Compound	Symmetry	Theory	Other spins edge below the valence band top [eV]	Other spins edge above the conduction band bottom [eV]
monoclinic PuAcK2Se4	P2/m, no. 10	r2SCAN+rVV10	1.11	1.05
KFeAlF6	C2/c	r2SCAN+U	1.90	0.26
monoclinic Rh2ZnNa2O6	C2/m, no. 12	r2SCAN	0.32	1.93
tetragonal MoNa2F6	P42/mnm, no. 136	r2SCAN+U	2.89	1.15
monoclinic PaLa2Rb2S6	C2/m, no. 12	r2SCAN+rVV10	2.29	0.08
triclinic NpSe4Br6	P-1, no. 2	r2SCAN+rVV10	0.46	0.02
triclinic vanadyl difluoride (VOF2)	P1, no. 1	r2SCAN+U	1.59	0.33
hexagonal Cr3TeO8	P63mc, no. 186	r2SCAN+U	1.47	1.96